Computed values

r²SCAN predicts that a Ga atom (bonded to 4 O; 2.77 Å from the defect) at interstitial H (charge +1; as a hydroxyl; nearest metals Ga at 2.4 Å, In at 2.7 Å, Ga at 2.8 Å, Zn at 2.9 Å and In at 3.5 Å) in a-InGaZnO<sub>4</sub> (low density, 5.53 g/cc) (remark: not checked against measurements; a learned potential made the glass; without the cell's charged background, about 0.2 eV higher per unit of positive charge; with the core hole its sign may differ) has an initial-state chemical shift of the Ga 1s binding energy from its mean in the defect-free film of 0.14 eV and a ΔE<sub>B</sub>(Ga 1s, initial state) with respect to the same site in the defect-free cell of 0.10 eV.